Formula  Symmetry  System  Theory  IP [eV]
ZnPS3  C2/m  sheet, 2 layers  PBE+D3(BJ)  6.0